| formula | case | theory | remark | result |
|---|---|---|---|---|
| interstitial H near the interface of HfO2/SiO2 on Si0.5Ge0.5(001) strained to Si | 1.3 Å into the amorphous SiO2 from interface 1, the upper (001) face of Si0.5Ge0.5 against SiO2, bonded to 1 Si at charge +1, bonded to 1 Si at charge -1 | HISS | one site in one model; its rebonding leaves an atom further out short of a bond; not converged with the cell's size; the same calculation in HSE06 missed its lab check | thermodynamic charge-state transition energy (+1/-1) from the valence band top of Si$_{0.5}$Ge$_{0.5}$ 0.02 eV |
| vacancy on the Si site near the interface of SiO$_{2}$ and relaxed Si$_{0.5}$Ge$_{0.5}$ (001) | 8.9 Å from interface 2 on the Si$_{0.5}$Ge$_{0.5}$ side, at a site with 2 Ge and 2 Si nearest neighbours | HSE06 | one site in one model; not converged with the cell's size; this method missed its lab check | thermodynamic charge-state transition energy (0/-1) from the valence band top of Si$_{0.5}$Ge$_{0.5}$ 0.27 eV; distance below the Si$_{0.5}$Ge$_{0.5}$ CBM of the Fermi level at which charge states 0 and -1 have equal formation energy 0.66 eV; ε(0/-1) − E$_{VBM}$, a-SiO$_{2}$ 4.51 eV; (0/-1) charge transition level below the CBM of amorphous SiO$_{2}$ 2.96 eV; thermodynamic charge-state transition energy (-1/-2) from the valence band top of Si$_{0.5}$Ge$_{0.5}$ 0.51 eV; distance below the Si$_{0.5}$Ge$_{0.5}$ CBM of the Fermi level at which charge states -1 and -2 have equal formation energy 0.42 eV |